Calculated properties

Q: What does PBEsol ΔSCF on HSE06 geometries give for a C atom (bonded to 4 Si at 1.88 to 1.98 Å; 2.3 Å from the defect's centre; 1.2 Å into the 4H-SiC from the interface at the Si face (0001) of 4H-SiC) at interstitial H (charge -1; 2.5 Å into the 4H-SiC from the interface at the Si face (0001) of 4H-SiC) in a stack of nitrided SiO2 on the polar faces of 4H-SiC (remark: atoms' shifts narrowly missed their lab check; one small model of the interface)?
A: The C 1s XPS chemical shift from the mean binding energy in the defect-free 4H-SiC interior is -0.32 eV, the initial-state term of the C 1s XPS chemical shift, measured from the mean peak position within the 4H-SiC of the defect-free model is -0.27 eV and the C 1s final-state shift with respect to the mean line in the interior of pristine 4H-SiC is -0.05 eV.

Q: What does HSE06 ΔSCF on r2SCAN+rVV10 geometries give for a C atom (in CH3; bonded to 3 H, and to Al of the surface) of reacted InMe3 (split into C2H6In (on Al and F) and CH3 (on Al)) on AlN(0001) with 3/4 ML of F (1 ML = one per top-layer Al atom) (surface concentration Γ = 1.00 nm⁻²) (remark: not checked against measurements; the slab has an unscreened polarization field; other products may be lower)?
A: The C 1s core-level shift relative to C bonded to 3 H and In in gas-phase InMe3 is -0.73 eV.

Q: What does HSE06 ΔSCF on r2SCAN+rVV10 geometries give for a C atom (bonded to 3 H and C; C-C 1.48 Å) of intact adsorbed acetylacetone (enol) on fluorinated anatase TiO₂(101) slab with F densities of 5.2 nm⁻² (terminal) and 5.2 nm⁻² (bridging) (surface concentration Γ = 0.86 nm⁻²) (remark: not checked against measurements; a bond of the surface opens)?
A: The C 1s core-level shift (CLS) referenced to the C atom bonded to 3 H and one C, 1.49 Å from the adjacent heavy atom, in an isolated acetylacetone molecule is 1.01 eV.

Q: What does r2SCAN ΔSCF on r2SCAN+rVV10 geometries give for a C atom (bonded to 3 H and N; C-N 1.45 Å; one of 4 alike) of intact adsorbed ZrCp(NMe2)3 on Si(100)-(2×1), with one F on each dimer atom (coverage 0.85 per nm²) (remark: not checked against measurements; at best metastable, as a reacted form is lower)?
A: The C 1s binding energy shift with respect to C bound to 3 H and one N in gas-phase CpZr(NMe2)3 is 0.65 eV, the initial-state part of the C 1s shift (relative to C bonded to 3 H and N in gaseous ZrCp(NMe2)3) is 1.60 eV and the final-state contribution to the C 1s core-level binding-energy shift relative to C bonded to 3 H and N in gas-phase ZrCp(NMe2)3 is -0.95 eV.

Task: estimate the HSE06 ΔSCF on r2SCAN+rVV10 geometries result for a C atom (in C3H9Si; bonded to 3 H and Si; C-Si 1.86 Å; one of 2 alike) of reacted SiMe3Cl (split into C3H9Si (on O) and Cl (on Zn)) on pristine (10-10)-oriented slab of wurtzite-phase ZnO (surface concentration Γ = 0.75 nm⁻²) (remark: not checked against measurements; other products may be lower).
Answer: C 1s BE shift referenced to C attached to 3 H and one Si in chlorotrimethylsilane vapor -1.00 eV

Task: estimate the RPBE ΔSCF on r2SCAN+rVV10 geometries result for a C atom (bonded to 3 H and N; one of 10 alike) of intact adsorbed Ta(NMe2)5 on Ru(0001), with a quarter layer of O in hcp hollows (2×2) (coverage 0.99 per nm²) (remark: not checked against measurements; the hole is probably overscreened in this small cell).
Answer: C 1s XPS chemical shift vs. C bonded to 3 H and N in gas-phase Ta[N(CH3)2]5 (adsorbate-free surface work function added) 0.10 eV

Task: estimate the HSE06 ΔSCF on r2SCAN+rVV10 geometries result for a C atom (in C4H12NSi; bonded to 2 H, N and C; one of 2 alike) of the adsorbed product of the step SiH2(NEt2)2 → SiH2(NEt2)* + NEt2* on pristine monoclinic HfO₂(-111) (surface concentration Γ = 0.76 nm⁻²) (remark: not checked against measurements; the product may have lower forms).
Answer: C 1s binding energy shift relative to gas-phase SiH2[N(C2H5)2]2 (C bonded to 2 H, N and C) 0.08 eV

Q: What does PBEsol ΔSCF on r2SCAN+rVV10 geometries give for a C atom (in CF2; bonded to 2 F, and to F and Si of the surface) of reacted CF2 (turned into CF3 (with F from the slab, on Si)) on α-cristobalite SiO2(101) with 4.9 F per nm² (coverage 0.61 per nm²) (remark: not checked against measurements; other products may be lower)?
A: The C 1s CLS relative to C coordinated to 2 F in an isolated CF₂ molecule is -0.68 eV.

Task: estimate the r2SCAN ΔSCF on r2SCAN+rVV10 geometries result for a C atom (bonded to 3 H and C; 1.8 Å above the adsorbate-free surface's top heavy atom) of intact adsorbed Ti(OiPr)4 on bare (0001)-oriented β-Si₃N₄ surface (surface concentration Γ = 0.67 nm⁻²) (remark: not checked against measurements; the surface is metastable, as it has a lower form).
Answer: core-level C 1s binding-energy shift (relative to C bonded to 3 H and C in gaseous Ti(OiPr)4) 0.60 eV, initial-state part of the C 1s shift (relative to C bonded to 3 H and C in gaseous Ti(OiPr)4) 2.25 eV and final-state (screening) part of the C 1s shift (relative to C bonded to 3 H and C in gaseous Ti(OiPr)4) -1.65 eV

Task: estimate the PBEsol ΔSCF on r2SCAN+rVV10 geometries result for a C atom (in C4H10AlO4; bonded to 3 H and Al) of the adsorbed product of the step O-AlMe(OiPr)* + O3 → O-AlMe(OCMe2-OOOH)* (earlier: AlMe2(OiPr) monomer binds at O-H and loses Me as CH4) on hydroxylated α-Al₂O₃(0001) slab carrying 15.3 bridging OH groups per square nanometer of surface (surface concentration Γ = 0.73 nm⁻²) (remark: not checked against measurements; the product may have lower forms).
Answer: C 1s binding energy shift relative to C bonded to 3 H and Al in gas-phase AlMe2(OiPr) -2.25 eV

Q: What does PBEsol ΔSCF on r2SCAN+rVV10 geometries give for a C atom (bonded to H, 2 C and Ru; one of 6 alike) of intact adsorbed (benzene)(1,3-cyclohexadiene)ruthenium on Mo(110) surface with a 1/2 ML (2×1) oxygen overlayer in threefold sites (surface concentration Γ = 0.89 nm⁻²) (remark: not checked against measurements; partly dissociated, with a bond stretched by over 18%; at best metastable, as a reacted form is lower)?
A: The core-level C 1s binding-energy shift (relative to C bonded to H, 2 C and Ru in gaseous Ru(C6H6)(chd), a weighted mean over 10 such atoms, after adding the adsorbate-free surface's work function) is -0.36 eV.

Q: What does r2SCAN ΔSCF on r2SCAN+rVV10 geometries give for a C atom (bonded to 3 H and N; one of 8 alike) of intact adsorbed Hf(NMe2)4 on bare (110) face of GaAs (surface concentration Γ = 0.74 nm⁻²) (remark: not checked against measurements)?
A: The core-level shift of C 1s, referenced to C bonded to 3 H and N in isolated Hf(NMe2)4, mean of 8 such atoms is -0.15 eV, the ΔEIS(C 1s) relative to C bonded to 3 H and N in gaseous Hf(NMe2)4, averaged over 8 such atoms is 1.29 eV and the final-state effect on the carbon 1s binding-energy shift relative to carbon bonded to 3 H and N in gas-phase Hf(NMe2)4, averaged over 8 such sites is -1.44 eV.

Task: estimate the RPBE ΔSCF on r2SCAN+rVV10 geometries result for a C atom (bonded to 2 H, O and C; one of 4 alike) of intact adsorbed Si(OEt)4 on bare (100) face of TiN (surface concentration Γ = 0.86 nm⁻²) (remark: not checked against measurements; the hole is probably overscreened in this small cell).
Answer: core-level C 1s binding-energy shift (relative to C bonded to 2 H, O and C in gaseous Si(OEt)4, after adding the adsorbate-free surface's work function) -1.85 eV

Task: estimate the PBEsol ΔSCF on r2SCAN+rVV10 geometries result for a C atom (in C2H6Al; bonded to 3 H and Al; one of 2 alike) of the adsorbed product of the step Ge-H* + AlMe3 → Ge-AlMe2* + CH4 on Ge(100)-(2×1), with one H on each dimer atom (coverage 0.78 per nm²) (remark: not checked against measurements; the product may have lower forms).
Answer: C 1s binding energy shift relative to C bonded to 3 H and Al in gas-phase trimethylaluminum -0.97 eV

Task: estimate the RPBE ΔSCF on r2SCAN+rVV10 geometries result for a C atom (bonded to 3 H and Si; one of 3 alike) of intact adsorbed SiMe3Cl on bare Cu(100) (coverage 0.99 per nm²) (remark: not checked against measurements; the hole is probably overscreened in this small cell).
Answer: work-function-corrected C 1s BE shift (adsorbate-free surface Φ added) relative to C bonded to 3 H and Si in gas-phase TMSCl -1.12 eV

Q: What does PBEsol ΔSCF on r2SCAN geometries give for a C–Si defect pair (C_{O}–Si_{Hf}) in ordered Hf₀.₅Zr₀.₅O₂ [Pc, #7] (polar orthorhombic phase, Hf and Zr in alternate (001) planes, charge +2, on the O site with 2 Hf at 2.12 to 2.24 Å and 2 Zr at 2.15 to 2.26 Å, atom: C with 2 O at 1.45 to 1.50 Å, 1 Si at 1.87 Å and 2 Zr at 2.43 to 2.82 Å, part of the defect) (remark: such values missed their lab check)?
A: The C 1s core-level shift with respect to C_O in the -2 charge state is 5.75 eV.